Simulation summary

Compound & Space group & Functional & Theoretical density [g/cm^3] & Energy above the convex hull of competing phases [meV per atom] & E$_{coh}$ [eV/atom] \\
\hline
AuTh$_{2}$Nb$_{3}$O$_{12}$ & C2/c & DFT (r2SCAN) & 7.74 & 95 & 6.82 \\